Simulation summary

## hydroxylated (-111) surface of monoclinic HfO2 with 2.3 terminal and 2.3 bridging OH groups per nm², surface Hf atom (bonded to 6 O, and to Br of the adsorbate; 1.6 Å below the adsorbate-free surface's top heavy atom; one of 3 alike) beside reacted SiBr4 (split into Br3Si (on Hf and O) and Br (on Hf)), at a coverage of 0.76/nm²
PBEsol ΔSCF on r²SCAN+rVV10 geometries results
remark: its lab check passed, but had no case like this; its calibration, in a metal, may not carry over; other products may be lower; less sure for a transition metal in a compound
EB(Hf 4f7/2) (adsorbate-free surface E_vac = 0, calibrated to one experimental line): 21.22 eV